Computed values

We ran rev-vdW-DF2 on the reaction Rh(CH2CHCH2)(CO)2* + H* → Rh(CO)2* + CH3CHCH2* on Rh(111) precovered with 9.9 H per nm² (1.01 nm² cell) (remark: this method missed its lab check on clean surfaces' barriers; the saddle has no imaginary mode on a rigid slab; the barrier may be too low, as DFT didn't follow the whole path; DFT didn't follow the whole path; the saddle is mainly another motion than the bond's breaking) and found that its activation barrier with respect to the separately adsorbed reactants is 1.53 eV.
When the reaction Ru(MeCp)2* + O* → Ru(MeCp)* + cyclo[C(CH3)(O)CHCHCHCH]* on Ru(0001) precovered with 7.5 O per nm² (1.59 nm² cell) is calculated with rev-vdW-DF2 (remark: this method missed its lab check on clean surfaces' barriers; only an estimate, as no saddle converged), the activation barrier with respect to the separately adsorbed reactants is 2.31 eV.
We ran optB88-vdW//rev-vdW-DF2 on the elementary step Al(CH3)2Cl2* + NiCl* → Al(CH3)Cl2* + Ni(CH3)Cl* on Al-terminated NiAl(100) (remark: the same calculation in rev-vdW-DF2 missed its lab check; the saddle is only one stage's, and another may be higher; DFT didn't follow the whole path) and found that its activation barrier with respect to the separately adsorbed reactants is 0.38 eV.
When the reaction Ir(C2H4)2(acac)* + O* → Ir(CH3C(O)CC(CH3)O)(C2H4)2* + OH* on Ir(211) precovered with 7.7 O per nm² (1.82 nm² cell, acac: acetylacetonate) is calculated with RPBE//rev-vdW-DF2 (remark: the barrier may be too high, as the path starts above the reactants' lowest state), the activation barrier with respect to the separately adsorbed reactants is 3.50 eV.
When the reaction MoOF4* + H* → MoOF3* + HF* on Mo(110) precovered with 10.7 H per nm² (1.12 nm² cell) is calculated with r²SCAN+rVV10//rev-vdW-DF2 (remark: the same calculation in rev-vdW-DF2 missed its lab check on clean surfaces' barriers; the barrier may be too high, as the path starts above the reactants' lowest state; the barrier may be too low, as DFT didn't follow the whole path), the activation barrier with respect to the separately adsorbed reactants is 1.77 eV.